Computed values

[r2SCAN meta-GGA] tetragonal CuAlSiTe4 (space group I-4, #82): volume = 29.7 Å³/atom